Relaxed structures from a DFT study of these cases:
- HfCl4 adsorbed on a full inhibitor layer of octylphosphonic acid (bound by OctPO3H2 → PC8H18O3* + ½ H2; 5.4 per nm²) on bare W(110)
- the reaction HfCl4 → HfCl3* + Cl* at a full inhibitor layer of octylphosphonic acid (bound by OctPO3H2 → PC8H18O3* + ½ H2; 5.4 per nm²) on bare W(110)
- the reaction [C8H18O3P]H* + HfCl4 → [C8H18O3P]HfCl3* + HCl at a full inhibitor layer of octylphosphonic acid (bound by OctPO3H2 → PC8H18O3* + ½ H2; 5.4 per nm²) on bare W(110)
- HfCl4 adsorbed on a full inhibitor layer of octylphosphonic acid (bound by OctPO3H2 → PC8H18O3* + ½ H2; 5.4 per nm²), less one molecule per cell, on bare W(110)
- the reaction HfCl4 → HfCl3* + Cl* at a full inhibitor layer of octylphosphonic acid (bound by OctPO3H2 → PC8H18O3* + ½ H2; 5.4 per nm²), less one molecule per cell, on bare W(110)
- the reaction [C8H17O3P]H* + HfCl4 → [C8H17O3P]HfCl3* + HCl at a full inhibitor layer of octylphosphonic acid (bound by OctPO3H2 → PC8H18O3* + ½ H2; 5.4 per nm²), less one molecule per cell, on bare W(110)

They can include metastable forms and reference structures, such as a clean host or a free molecule. Learned potentials proposed many of the starting structures, and made any amorphous part.

A slab (C64Cl4H144HfO24P8W84), relaxed in r2SCAN+rVV10 with the first 42 atoms held:
329
Lattice="12.9382 0 0 -5.9863 11.47 0 0 0 37.5" pbc="T T F"
W 3.862 0.273 6
W 11.586 0.819 6
W 6.373 1.365 6
W 1.159 1.912 6
W 8.883 2.458 6
W 3.669 3.004 6
W -1.545 3.55 6
W 6.179 4.096 6
W 0.965 4.643 6
W 8.69 5.189 6
W 3.476 5.735 6
W -1.738 6.281 6
W 5.986 6.827 6
W 0.772 7.374 6
W 8.497 7.92 6
W 3.283 8.466 6
W -1.931 9.012 6
W 5.793 9.558 6
W 0.579 10.104 6
W -4.635 10.651 6
W 3.09 11.197 6
W 0 0 8.235
W 7.724 0.546 8.235
W 2.51 1.092 8.235
W 10.235 1.639 8.235
W 5.021 2.185 8.235
W -0.193 2.731 8.235
W 7.531 3.277 8.235
W 2.317 3.823 8.235
W 10.042 4.37 8.235
W 4.828 4.916 8.235
W -0.386 5.462 8.235
W 7.338 6.008 8.235
W 2.124 6.554 8.235
W -3.09 7.101 8.235
W 4.635 7.647 8.235
W -0.579 8.193 8.235
W 7.145 8.739 8.235
W 1.931 9.285 8.235
W -3.283 9.832 8.235
W 4.441 10.378 8.235
W -0.772 10.924 8.235
W 3.855 0.265 10.484
W 11.597 0.829 10.468
W 6.366 1.356 10.478
W 1.158 1.912 10.493
W 8.881 2.455 10.463
W 3.664 2.995 10.455
W -1.544 3.552 10.454
W 6.179 4.087 10.455
W 0.967 4.646 10.459
W 8.687 5.189 10.462
W 3.471 5.745 10.471
W -1.743 6.291 10.466
W 5.981 6.818 10.458
W 0.783 7.375 10.474
W 8.491 7.926 10.464
W 3.284 8.464 10.472
W -1.937 9.013 10.48
W 5.8 9.563 10.468
W 0.573 10.095 10.466
W -4.618 10.673 10.47
W 3.096 11.191 10.456
W 7.707 0.529 12.639
W 10.223 1.661 12.614
W 2.339 3.874 12.645
W 10.058 4.357 12.636
W 4.837 4.877 12.592
W -0.384 5.472 12.597
W 7.151 8.747 12.554
W 1.943 9.275 12.641
W 4.446 10.387 12.647
W 12.918 0.012 12.702
W 2.48 1.114 12.712
W 5.043 2.157 12.696
W -0.185 2.743 12.701
W 7.555 3.284 12.656
W 7.326 6.017 12.683
W 2.136 6.584 12.714
W -3.111 7.069 12.667
W 4.675 7.633 12.664
W -0.573 8.198 12.67
W -3.316 9.838 12.739
W -0.799 10.863 12.69
O 12.747 0.031 14.824
O 7.54 0.605 14.811
O 5.296 1.988 14.763
O 0.058 2.851 14.827
O 7.745 3.274 14.753
O 2.364 3.938 14.779
O -0.63 5.522 14.847
O 7.091 6.004 14.849
O -2.986 6.834 14.778
O -0.767 7.973 14.824
O -3.533 9.65 14.839
O -0.661 10.941 14.831
O 2.234 1.424 14.872
O 9.867 1.737 14.9
O 10.13 4.194 14.9
O 4.84 4.857 14.878
O 4.924 7.413 14.874
O 2.248 9.359 14.907
O 4.396 10.567 14.859
H 9.185 1.022 14.998
H 3.12 9.891 15.016
H -0.996 4.632 15.065
H 3.875 4.694 15.095
O 2.197 6.832 15.081
P 6.071 0.761 15.262
P 1.526 2.746 15.283
P 9.141 3.139 15.319
P 5.673 6.147 15.334
P -1.574 6.762 15.296
H 5.742 8.556 15.4
P 5.742 10.714 15.601
H 2.113 0.448 15.939
P 2.119 8.101 15.874
H 0.04 8.346 15.925
O 6.27 9.266 15.902
H -1.276 10.187 15.936
P -3.34 9.873 16.308
O 0.78 8.338 16.634
O -1.827 9.798 16.709
O -3.893 11.263 16.746
H -3.954 7.701 16.993
H 4.257 8.304 16.998
C 5.982 0.878 17.054
H 11.742 1.044 17.131
H 8.657 1.834 17.148
H 3.64 2.235 17.068
C 1.578 2.819 17.081
C 8.884 2.903 17.074
C 5.601 6.2 17.125
C -1.621 6.628 17.084
H 3.39 3.955 17.16
C 5.456 11.467 17.226
H 4.921 0.738 17.283
H 6.212 1.919 17.303
H 7.949 3.412 17.3
H -2.612 6.228 17.315
C 3.214 8.442 17.259
H 0.957 3.657 17.4
H 0.44 6.046 17.434
H 4.533 6.186 17.357
H 5.968 7.194 17.404
H -1.598 7.656 17.446
C -4.105 8.696 17.415
H 7.763 8.878 17.382
H 3.064 9.515 17.429
H 4.371 11.461 17.388
H 1.14 1.9 17.481
C 3.022 2.998 17.546
H 6.016 4.145 17.64
H -0.727 4.746 17.613
H 0.624 10.359 17.623
H 7.868 0.103 17.788
H 10.927 2.945 17.823
C -0.559 5.808 17.807
H 7.385 5.244 17.859
C 0.806 11.393 17.921
C 6.301 5.149 17.976
C 9.923 3.265 18.12
H 9.963 4.352 18.242
H 7.252 10.865 18.242
H 2.889 6.613 18.392
H 5.937 9.71 18.374
C 6.173 10.779 18.392
C 2.82 7.699 18.536
H 1.769 7.902 18.753
C -3.571 8.824 18.845
H -2.483 8.729 18.861
C 3.245 2.975 19.051
H 4.32 3.101 19.219
H -3.782 9.833 19.22
H 3.146 0.827 19.276
H 9.658 1.528 19.344
C -0.652 6.079 19.305
C 6.412 0.119 19.382
C 9.519 2.61 19.435
C 5.895 5.352 19.434
H 8.911 6.789 19.395
H 2.765 3.848 19.512
H 4.8 5.323 19.486
H -0.452 7.145 19.485
H 4.722 7.892 19.536
H -0.63 11.313 19.507
H 6.472 1.189 19.623
H 8.443 2.755 19.578
H -1.687 5.913 19.632
H 6.181 6.364 19.74
C 3.667 8.116 19.728
H 12.07 0.915 19.841
C 2.809 1.725 19.809
C 8.76 7.802 19.796
H 7.675 7.953 19.844
H 3.605 9.204 19.849
C 5.819 11.321 19.773
H 1.714 1.662 19.859
H 0.137 4.174 19.916
H 1.318 5.466 19.908
H 4.733 11.263 19.927
H 6.283 3.34 20.129
C 0.277 5.235 20.161
H 1.205 9.746 20.196
H 2.323 11.104 20.269
C 1.268 10.825 20.391
C 6.449 4.374 20.46
H 11.326 2.987 20.555
H 7.534 4.5 20.552
C 10.243 3.118 20.667
H -5.336 10.582 20.725
H 10.078 4.2 20.764
H 6.238 9.481 20.794
H 3.263 6.348 20.884
C 6.517 10.539 20.881
C 3.216 7.438 21.01
H 4.49 1.807 21.129
C 3.396 1.764 21.215
H -2.513 7.678 21.155
H 2.158 7.674 21.184
C -3.589 7.892 21.197
H -3.679 8.924 21.558
H 3.099 2.705 21.694
H 4.698 4.45 21.69
C 0.055 5.44 21.655
H -2.649 11.132 21.689
H 9.94 1.338 21.823
C 5.78 4.592 21.811
H 8.738 5.925 21.838
C 0.83 11.133 21.815
H 6.796 0.754 21.933
C 9.769 2.416 21.929
H -1.008 5.291 21.884
H 0.277 6.482 21.922
H 8.683 2.538 22.021
H -0.205 10.795 21.955
C 3.031 0.616 22.14
H 5.914 5.639 22.105
H 5.077 7.564 22.076
C 8.683 6.96 22.2
C 4.024 7.83 22.235
H 1.941 0.564 22.261
H 0.655 3.464 22.251
H 1.949 4.645 22.306
H 7.614 7.205 22.258
C 6.196 11.015 22.292
H 12.514 0.585 22.416
H 4.004 8.92 22.355
H 5.108 11.028 22.435
C 0.882 4.504 22.526
H 6.15 2.651 22.679
H 2.754 10.815 22.718
C 6.268 3.708 22.948
H 1.655 9.455 22.896
C 1.705 10.55 22.913
H -1.407 2.757 23.111
H 7.341 3.868 23.105
C 10.448 2.91 23.196
H -5.038 10.048 23.19
H 10.304 3.996 23.291
H 6.416 9.127 23.297
H 4.771 0.901 23.358
H 3.513 6.078 23.373
C 6.823 10.142 23.374
C 3.694 0.777 23.504
H -2.591 6.731 23.546
C 3.512 7.168 23.504
C -3.644 7.04 23.591
H 2.462 7.45 23.659
H -3.636 8.086 23.925
H 3.342 1.708 23.959
C 0.643 4.699 24.018
H -2.22 10.141 24.014
H 4.446 3.822 24.059
C 5.514 3.993 24.239
H -0.433 4.661 24.219
H 7.345 0.689 24.276
H 10.044 1.132 24.308
H 8.573 5.144 24.309
H 0.966 5.705 24.304
C 1.315 11.065 24.292
C 9.938 2.213 24.447
H 8.863 2.4 24.547
H 5.612 5.058 24.472
H 0.271 10.803 24.491
C -2.55 11.088 24.451
H 1.07 2.652 24.595
C 8.56 6.194 24.622
H 7.505 6.492 24.644
H 5.356 7.22 24.595
C 4.312 7.524 24.746
H -3.613 11 24.675
H 2.445 3.745 24.752
C 6.592 10.669 24.785
H 0.108 0.188 24.881
C 1.361 3.669 24.876
H 4.332 8.612 24.863
H 5.519 10.835 24.935
H 5.848 2.1 25.247
Cl -0.425 8.044 25.282
H 3.242 10.802 25.252
C 5.97 3.17 25.433
C 2.194 10.536 25.414
H -2.024 11.215 25.401
H 2.138 9.448 25.478
H -1.211 2.434 25.651
C 10.657 2.642 25.717
H 7.025 3.352 25.656
H 6.615 8.769 25.83
H -4.75 9.556 25.757
H 10.542 3.715 25.891
H 1.139 3.801 25.937
H 3.762 5.785 25.921
C 7.117 9.738 25.871
H -2.732 6.012 26.003
C 9.156 6.317 26.015
C 3.758 6.875 26.005
H 2.724 7.187 26.172
H 5.396 3.418 26.328
H -3.835 7.348 26.371
H 1.898 10.941 26.384
H 10.269 2.121 26.595
H 8.641 5.685 26.742
H 4.331 7.149 26.893
H 6.958 10.154 26.868
Hf -0.591 7.746 27.574
Cl -0.691 5.489 28.07
Cl -2.403 8.921 28.398
Cl 1.306 8.605 28.562

A slab (C64Cl4H144HfO24P8W84), relaxed in r2SCAN+rVV10 with the first 42 atoms held:
329
Lattice="12.9382 0 0 -5.9863 11.47 0 0 0 37.5" pbc="T T F"
W 3.862 0.273 6
W 11.586 0.819 6
W 6.373 1.365 6
W 1.159 1.912 6
W 8.883 2.458 6
W 3.669 3.004 6
W -1.545 3.55 6
W 6.179 4.096 6
W 0.965 4.643 6
W 8.69 5.189 6
W 3.476 5.735 6
W -1.738 6.281 6
W 5.986 6.827 6
W 0.772 7.374 6
W 8.497 7.92 6
W 3.283 8.466 6
W -1.931 9.012 6
W 5.793 9.558 6
W 0.579 10.104 6
W -4.635 10.651 6
W 3.09 11.197 6
W 0 0 8.235
W 7.724 0.546 8.235
W 2.51 1.092 8.235
W 10.235 1.639 8.235
W 5.021 2.185 8.235
W -0.193 2.731 8.235
W 7.531 3.277 8.235
W 2.317 3.823 8.235
W 10.042 4.37 8.235
W 4.828 4.916 8.235
W -0.386 5.462 8.235
W 7.338 6.008 8.235
W 2.124 6.554 8.235
W -3.09 7.101 8.235
W 4.635 7.647 8.235
W -0.579 8.193 8.235
W 7.145 8.739 8.235
W 1.931 9.285 8.235
W -3.283 9.832 8.235
W 4.441 10.378 8.235
W -0.772 10.924 8.235
W 3.877 0.277 10.448
W 3.669 3.004 10.446
W 8.484 7.911 10.448
W -4.623 10.663 10.446
W 11.582 0.837 10.497
W 6.383 1.362 10.47
W 1.163 1.906 10.47
W 8.89 2.464 10.514
W -1.564 3.546 10.5
W 6.181 4.1 10.459
W 0.979 4.64 10.451
W 8.689 5.18 10.504
W 3.469 5.733 10.457
W -1.743 6.272 10.481
W 5.973 6.83 10.46
W 0.768 7.378 10.463
W 3.274 8.458 10.478
W -1.928 8.999 10.468
W 5.785 9.584 10.454
W 0.579 10.087 10.484
W 3.091 11.207 10.485
W -0.273 5.426 12.546
W -3.249 9.883 12.549
W 7.645 0.556 12.643
W 5.017 2.19 12.61
W 2.353 3.812 12.626
W 4.837 4.958 12.629
W -3.112 7.054 12.644
W 4.649 7.684 12.595
W 7.151 8.735 12.576
W 4.38 10.424 12.643
W 0.049 0.027 12.664
W 2.494 1.068 12.703
W -0.152 2.693 12.679
W 7.511 3.313 12.704
W 7.275 5.991 12.687
W 2.206 6.553 12.731
W -0.565 8.179 12.72
W 1.886 9.248 12.669
W -0.849 10.856 12.684
W 10.233 1.656 12.767
W 10.073 4.368 12.777
H 5.472 9.003 13.633
O 10.378 0.007 14.547
O -2.628 5.91 14.481
Cl -4.01 8.691 14.453
O 5.072 2.124 14.651
O 10.085 3.164 14.697
O 0.086 2.767 14.798
O 7.574 3.26 14.789
O 2.387 3.718 14.793
O -0.19 5.335 14.804
O 2.539 6.468 14.783
O 6.899 11.398 14.752
O 7.182 0.535 14.859
O 2.244 1.233 14.935
O -0.908 7.734 14.855
O -1.041 11.09 14.923
H 4.018 4.085 15.008
H -0.246 4.339 14.985
O 4.587 4.901 14.97
H 1.618 10.43 15.022
O 1.743 9.443 15.126
Cl 7.349 6.18 15.208
P 5.718 0.907 15.301
P 1.543 2.548 15.323
P -1.347 6.347 15.26
P 5.591 11.163 15.497
H 8.248 0.992 15.649
P 8.834 3.008 15.608
P 3.727 6.103 15.643
O 4.709 7.247 15.813
O 5.498 9.702 15.947
H -0.558 10.164 15.899
H 2.532 0.129 16.101
O 8.839 1.582 16.231
P 1.232 8.995 16.586
H 11.453 1.719 16.713
H -2.046 4.877 16.719
Hf 6.407 8.05 16.67
O 1.167 7.553 16.819
O -0.181 9.704 16.758
H 5.808 2.535 16.876
C -1.706 5.892 16.947
O 7.937 9.439 16.935
C 11.38 0.663 16.988
C 5.592 1.469 17.018
H 8.91 4.995 16.96
H -1.644 9.062 17.046
O -3.195 11.212 17.001
C 1.228 2.775 17.095
H 0.905 3.823 17.114
C 8.723 3.943 17.127
H 10.334 0.504 17.248
H 4.511 1.408 17.185
H 2.563 4.754 17.18
H -2.602 6.446 17.237
O -2.585 8.758 17.178
H 0.31 2.219 17.269
H 7.644 3.896 17.328
C 3.257 5.582 17.279
H 3.341 9.469 17.48
P -3.664 9.826 17.516
H 2.663 6.431 17.626
H 2.306 10.887 17.565
H 0.325 5.826 17.734
C 2.333 9.809 17.73
H 0.344 0.504 18.039
H 3.186 2.923 18.033
H 5.318 5.8 17.965
H 7.405 1.033 18.088
H 10.559 3.362 18.136
C -0.699 5.797 18.102
C 12.225 0.279 18.196
H 4.655 4.224 18.248
C 6.328 0.974 18.25
C 2.195 2.521 18.251
C 9.483 3.39 18.338
C 4.396 5.287 18.257
Cl 7.832 6.81 18.266
H 6.176 10.673 18.339
H 2.331 1.448 18.392
H 9.187 2.354 18.519
H 0.09 11.403 18.456
H -0.853 4.817 18.569
Cl 5.276 8.493 18.744
H -0.566 7.827 18.821
C -0.867 6.845 19.197
C 1.988 9.439 19.174
H 6.203 2.884 19.251
H 9.486 5.281 19.315
H 2.126 8.359 19.292
C -3.827 9.881 19.279
H 11.784 2.039 19.38
H 1.56 4.231 19.389
H 0.924 9.628 19.37
C 11.73 0.95 19.474
C 5.972 1.831 19.462
C 1.664 3.152 19.54
H -1.928 6.924 19.469
H -4.091 8.845 19.524
H -4.72 10.469 19.492
H 10.669 0.717 19.612
H 4.891 1.783 19.631
C 9.207 4.255 19.559
H 3.69 6.781 19.603
H 0.649 2.789 19.729
H 8.123 4.294 19.726
C 4.027 5.744 19.666
H -1.741 9.818 19.887
H 3.171 5.175 20.028
H 3.88 10.007 20.011
H -2.477 11.414 20.002
H 2.654 11.246 20.127
H 6.084 6.043 20.2
H 1.019 6.536 20.197
C 2.821 10.17 20.214
C -2.665 10.345 20.153
C -0.052 6.488 20.435
H 0.646 0.661 20.516
H 3.567 3.162 20.547
H 7.783 1.509 20.567
C 12.513 0.499 20.698
C 6.703 1.392 20.721
H -1.954 3.898 20.73
H -0.253 5.442 20.705
C 5.168 5.665 20.667
C 2.529 2.891 20.769
H 6.399 10.885 20.828
H 6.527 0.32 20.878
C 9.896 3.908 20.871
H 5.36 4.618 20.929
H 2.542 1.815 20.994
H 9.618 2.906 21.221
H 9.664 5.953 21.419
H -0.141 8.412 21.402
C -0.351 7.363 21.644
C 2.512 9.705 21.628
C -3.036 10.066 21.607
H 4.751 7.521 21.651
H 2.608 8.613 21.666
H -3.087 8.978 21.748
H -0.694 2.297 21.841
H 2.031 4.733 21.756
H -4.055 10.432 21.783
H 6.543 3.209 21.862
C 9.525 4.977 21.901
C 4.896 6.47 21.932
H -1.425 7.311 21.861
H 1.465 9.926 21.877
C 12.144 1.215 21.987
C 6.304 2.145 21.978
C 2.078 3.666 22.003
H 5.217 2.087 22.104
H 8.451 4.907 22.112
H 11.088 1.042 22.221
H 1.053 3.38 22.267
H 3.955 6.142 22.395
H 4.464 10.102 22.434
H 6.964 6.681 22.458
H -1.088 10.327 22.503
H 3.883 0.288 22.56
H 3.318 11.416 22.643
H 1.496 7.108 22.734
C 3.417 10.325 22.68
C -2.12 10.665 22.661
H 1.13 0.914 22.894
H 4.011 3.765 22.94
C 6.029 6.372 22.943
C 0.421 6.963 22.897
H -1.566 4.894 23.008
H 8.07 1.746 23.139
H 0.289 5.89 23.077
C 0.072 0.784 23.162
C 6.984 1.619 23.233
C 2.986 3.485 23.214
C 10.297 4.97 23.214
H 6.169 5.321 23.232
H 6.808 0.538 23.319
H 6.889 11.178 23.343
H 3.028 2.422 23.495
H -2.786 5.94 23.707
H 10.149 2.895 23.79
H 5.678 8.258 23.903
H 0.135 8.805 23.952
H 2.513 5.369 24.117
C -0.02 7.736 24.131
H 3.236 8.749 24.125
H -2.605 9.188 24.136
C 3.114 9.839 24.088
C -2.58 10.281 24.062
H -0.111 2.63 24.221
C 9.895 3.88 24.197
C 5.818 7.211 24.195
H -3.615 10.613 24.204
H 8.806 3.895 24.313
H -1.101 7.604 24.256
H 2.059 10.034 24.324
C -0.214 1.561 24.437
H 6.657 3.386 24.411
C 2.557 4.316 24.416
C 6.503 2.304 24.504
H 5.421 2.168 24.592
H 11.679 1.413 24.725
H 1.534 4.045 24.702
H 4.887 6.903 24.688
H 7.911 7.439 24.705
H 5.041 10.335 24.907
H -0.66 10.61 24.979
H 9.803 0.097 25.143
H 4.2 0.464 25.192
C 6.981 7.101 25.171
C 3.984 10.484 25.158
C -1.714 10.838 25.181
H 1.748 1.325 25.332
H 1.766 7.44 25.333
H 4.501 4.47 25.363
C 0.683 7.32 25.415
H -1.296 4.11 25.466
H 7.13 6.063 25.486
C 0.696 1.177 25.594
C 10.553 4.071 25.558
C 3.48 4.172 25.617
H 0.483 6.272 25.648
H 8.273 1.964 25.706
C 7.195 1.789 25.756
H 0.568 0.123 25.858
H 7.042 0.712 25.87
H 3.517 3.137 25.968
H 10.23 5.012 26.011
H 6.819 7.701 26.069
H 10.309 3.264 26.251
H 0.348 7.921 26.264
H 0.488 1.772 26.486
H 3.147 4.794 26.45
H -2.038 9.2 26.527
C 3.703 9.937 26.55
H 3.903 8.863 26.593
C -2.087 10.295 26.554
H 6.819 2.276 26.658
H 2.654 10.086 26.822
H -3.131 10.549 26.769
H 4.317 10.424 27.31
H -0.145 10.546 27.483
H 4.757 0.444 27.715
C -1.187 10.823 27.662
H -1.473 10.429 28.639

A slab (C56Cl4H126HfO21P7W84), relaxed in r2SCAN+rVV10 with the first 42 atoms held:
299
Lattice="12.9382 0 0 -5.9863 11.47 0 0 0 37.5" pbc="T T F"
W 3.862 0.273 6
W 11.586 0.819 6
W 6.373 1.365 6
W 1.159 1.912 6
W 8.883 2.458 6
W 3.669 3.004 6
W -1.545 3.55 6
W 6.179 4.096 6
W 0.965 4.643 6
W 8.69 5.189 6
W 3.476 5.735 6
W -1.738 6.281 6
W 5.986 6.827 6
W 0.772 7.374 6
W 8.497 7.92 6
W 3.283 8.466 6
W -1.931 9.012 6
W 5.793 9.558 6
W 0.579 10.104 6
W -4.635 10.651 6
W 3.09 11.197 6
W 0 0 8.235
W 7.724 0.546 8.235
W 2.51 1.092 8.235
W 10.235 1.639 8.235
W 5.021 2.185 8.235
W -0.193 2.731 8.235
W 7.531 3.277 8.235
W 2.317 3.823 8.235
W 10.042 4.37 8.235
W 4.828 4.916 8.235
W -0.386 5.462 8.235
W 7.338 6.008 8.235
W 2.124 6.554 8.235
W -3.09 7.101 8.235
W 4.635 7.647 8.235
W -0.579 8.193 8.235
W 7.145 8.739 8.235
W 1.931 9.285 8.235
W -3.283 9.832 8.235
W 4.441 10.378 8.235
W -0.772 10.924 8.235
W 8.481 7.903 10.444
W 3.868 0.29 10.455
W 11.588 0.821 10.467
W 6.372 1.354 10.476
W 1.162 1.928 10.481
W 8.886 2.448 10.472
W 3.665 3.01 10.453
W -1.541 3.555 10.459
W 6.182 4.087 10.457
W 0.965 4.653 10.479
W 8.691 5.188 10.462
W 3.461 5.74 10.476
W -1.737 6.287 10.473
W 5.98 6.826 10.474
W 0.778 7.377 10.485
W 3.29 8.463 10.483
W -1.937 9.015 10.47
W 5.789 9.557 10.482
W 0.576 10.1 10.469
W -4.628 10.655 10.458
W 3.092 11.186 10.467
W 0.017 0.015 12.637
W 7.697 0.529 12.65
W 2.511 1.12 12.636
W 10.226 1.624 12.622
W 10.059 4.358 12.629
W 4.832 4.867 12.6
W -0.401 5.496 12.64
W 7.151 8.75 12.628
W 1.942 9.289 12.636
W -3.302 9.846 12.561
W 5.042 2.159 12.665
W -0.192 2.743 12.688
W 7.561 3.265 12.662
W 2.334 3.871 12.688
W 7.349 6.005 12.671
W 2.116 6.589 12.738
W -3.12 7.099 12.67
W 4.668 7.593 12.669
W -0.598 8.222 12.673
W 4.468 10.359 12.701
W -0.822 10.896 12.708
O 5.298 2.078 14.805
O -0.031 2.763 14.836
O 7.742 3.235 14.84
O 2.318 3.828 14.813
O 10.114 4.194 14.847
O 7.249 5.923 14.813
O -3.054 6.99 14.786
O -0.817 11.011 14.847
O -5.9 11.427 14.797
O 7.459 0.508 14.903
O 4.944 4.709 14.851
O -0.782 8.114 14.872
O 2.065 9.452 14.856
O 4.714 10.358 14.946
O 2.15 1.342 15.008
O 9.851 1.724 14.989
H 5.227 3.766 15.036
O -0.792 5.629 14.973
O 5.057 7.194 15.037
H 6.148 8.199 15.047
O 6.86 8.94 14.977
H 1.454 0.617 15.064
H 9.165 1.016 15.052
H -1.378 4.821 15.075
O 2.147 6.977 15.064
H 1.812 10.398 15.106
P 5.957 0.767 15.299
P 1.405 2.751 15.34
P -1.653 6.952 15.338
P 9.155 3.144 15.36
P 5.846 5.926 15.369
P 6.163 10.331 15.377
P 2.071 8.225 15.879
H 0.026 8.495 16.047
H 4.281 8.255 16.665
O 0.781 8.456 16.737
C 5.927 0.939 17.098
C 1.366 2.792 17.132
C 5.923 5.601 17.134
C -1.776 6.955 17.136
C 3.328 8.525 17.114
H -4.441 10.932 17.091
H 3.519 2.581 17.201
C 9.151 3.171 17.161
H 5.981 4.507 17.207
H -4.769 9.221 17.216
C 6.383 10.434 17.157
H 6.049 2.014 17.283
H 11.259 2.709 17.313
H 0.182 6.045 17.345
H 8.016 6.025 17.303
H 3.328 9.613 17.253
H 4.911 0.686 17.421
H 0.625 3.537 17.437
H 9.167 4.227 17.45
H -2.805 6.674 17.374
H -1.669 8.001 17.446
H 7.958 0.324 17.468
H 0.987 1.815 17.457
H 8.196 2.764 17.507
H 6.04 11.428 17.464
H 10.203 1.349 17.602
H 4.966 5.883 17.583
H 5.731 9.707 17.645
C -5.098 10.202 17.578
H 2.931 4.157 17.678
C 10.32 2.421 17.801
C 2.726 3.084 17.766
H 0.781 10.553 17.814
C 6.962 0.156 17.897
H -1.144 5.04 17.897
C -0.771 6.072 17.881
C 7.106 6.2 17.886
H 7.009 7.29 17.963
H 3.107 6.744 18.336
C 3.138 7.833 18.466
H 5.232 7.955 18.911
H 2.178 8.118 18.906
C -4.92 10.284 19.089
H -2.782 10.589 19.064
C 2.775 2.646 19.224
H 7.232 4.48 19.157
H -0.121 7.582 19.243
H -3.266 8.913 19.236
H 2.682 1.551 19.268
C 10.414 2.652 19.303
C 7.216 5.573 19.27
C -0.531 6.565 19.298
C 6.977 0.566 19.364
H 7.183 1.644 19.438
H 4.921 2.78 19.369
C 4.284 8.221 19.394
H -5.178 11.293 19.436
H -0.457 2.087 19.463
H 10.572 3.721 19.502
H 1.347 5.538 19.529
H 9.344 5.769 19.479
H 4.298 9.315 19.493
H 7.302 9.609 19.577
C -3.513 9.933 19.558
H 3.003 11.368 19.726
H 5.977 0.426 19.796
H 11.359 0.777 19.778
H 9.455 2.397 19.773
H 1.902 3.043 19.758
H 6.308 5.793 19.846
H -1.485 6.654 19.832
C 11.53 1.848 19.956
C 4.039 3.075 19.952
H 4.068 4.173 20.007
C 0.415 5.679 20.094
C 8.442 5.991 20.065
H -0.025 4.677 20.203
H 8.444 7.079 20.221
H 1.768 10.202 20.177
C 2.013 11.273 20.194
H 4.254 6.514 20.714
C 4.274 7.61 20.786
H 6.403 7.772 21.028
C -3.36 10.043 21.07
H -1.208 10.201 21.089
H 8.459 4.191 21.232
H 4.182 1.395 21.288
H 1.185 7.243 21.347
H 3.36 7.898 21.319
H -1.807 8.571 21.321
C 4.141 2.492 21.355
C 8.524 5.273 21.405
H -3.563 11.076 21.38
C 11.666 2.091 21.452
H -2.275 5.324 21.549
C 0.731 6.25 21.467
C 8.075 0.282 21.637
H 0.817 1.6 21.586
H 6.263 2.787 21.567
H -1.13 3.165 21.635
C 5.497 8.051 21.582
H 5.509 9.148 21.636
H -4.134 9.431 21.555
C -1.993 9.618 21.591
H 8.369 1.34 21.655
H 2.583 5.191 21.759
H 12.688 0.245 21.896
H 3.225 2.727 21.914
H 10.727 1.823 21.952
H 7.649 5.53 22.015
H -0.206 6.42 22.01
H 4.049 10.96 22.04
H 7.071 0.246 22.081
C -0.122 1.321 22.085
C 5.346 2.997 22.133
H 5.289 4.092 22.213
C 9.798 5.569 22.18
C 1.648 5.373 22.306
H 1.185 4.384 22.44
H -3.067 6.645 22.389
H 2.736 9.89 22.496
C 3.049 10.944 22.496
H 5.563 6.388 22.951
C 5.586 7.486 22.99
C -1.858 9.787 23.1
H 0.312 9.805 23.139
H 7.725 7.602 23.165
H 9.797 3.715 23.252
H 5.56 1.307 23.444
H -2.002 10.843 23.355
C 5.464 2.397 23.528
H -0.875 4.837 23.546
C 9.898 4.782 23.479
H 2.434 6.955 23.525
H -0.395 8.229 23.472
C 0.011 1.558 23.583
H 4.702 7.785 23.565
H -2.674 9.246 23.596
C -0.52 9.301 23.639
H 2.136 1.164 23.747
C 1.969 5.971 23.67
C 6.842 7.941 23.722
H 6.883 9.037 23.709
H 0.107 2.633 23.772
H 7.582 2.771 23.779
H 9.507 0.996 23.942
C 3.144 11.436 23.935
H 3.831 4.91 23.99
H -4.86 11.218 24.025
H 12.023 1.25 24.081
H 4.534 2.576 24.078
H 9.057 5.037 24.133
C 1.197 0.826 24.195
C -1.728 5.021 24.204
H 1.037 6.155 24.215
C 6.643 2.962 24.305
H 8.123 0.013 24.366
H 6.547 4.045 24.421
H 5.039 10.475 24.374
C 2.882 5.085 24.503
H -1.649 6.045 24.578
H 2.418 4.11 24.685
H -0.423 9.484 24.711
C 4.034 10.554 24.799
H 3.625 9.542 24.869
H -1.616 4.336 25.048
H 6.894 6.348 25.195
C 6.913 7.441 25.157
H 1.26 0.993 25.272
H 6.725 2.526 25.302
H 3.104 5.53 25.474
H 6.061 7.804 25.738
H 7.824 7.772 25.657
H 4.131 10.946 25.812
Cl 11.341 2.153 26.933
Cl 9.339 5.37 27.276
Cl 0.234 5.483 27.268
Hf -1.648 4.275 27.87
Cl -1.635 4.038 30.161
